Cu3Ca2O4Br2 (I4/mmm) was studied in HSE06, where its calculated smallest direct band-gap energy E_g,dir equals 3.78 eV.